Simulation summary

[DFT-r2SCAN] rutile (titanium dioxide), interstitial Ar: minimum Ar–O interatomic distance in charge state 0 = 2.36 Å
[DFT-HSE06] HfO2 (hafnium oxide) (space group P4_2/nmc), interstitial Ar (remark: this charge state isn't settled): minimum Ar–O interatomic distance in charge state +2 = 2.35 Å, minimum Ar–O interatomic distance in charge state 0 = 2.42 Å, minimum Ar–O interatomic distance in charge state -1 = 2.43 Å
[DFT-r2SCAN] rhombohedral barium titanate, interstitial Ar (remark: the guest may have taken a host atom's site): minimum Ar–O interatomic distance in charge state +3 = 2.36 Å, minimum Ar–O interatomic distance in charge state +2 = 2.31 Å, minimum Ar–Ti interatomic distance in charge state 0 = 2.42 Å
[DD-RSH-CAM] quartz (silica) (space group P3_221), interstitial Ar: minimum Ar–O interatomic distance in charge state 0 = 2.57 Å
[DFT-r2SCAN] Si2ON2 (disilicon dinitride oxide) (space group Cmc2_1), interstitial Ar (remark: this charge state isn't settled): minimum Ar–O interatomic distance in charge state -2 = 2.53 Å
[r2SCAN+rVV10] tetragonal tin monoxide, interstitial Ar: minimum Ar–O interatomic distance in charge state 0 = 2.73 Å
[DFT-r2SCAN] bixbyite indium oxide (space group Ia-3), interstitial Ar: minimum Ar–O interatomic distance in charge state 0 = 2.49 Å
[DFT-r2SCAN] β-gallium oxide (space group C2/m), interstitial Ar (remark: the guest may have taken a host atom's site): minimum Ar–O interatomic distance in charge state +2 = 2.57 Å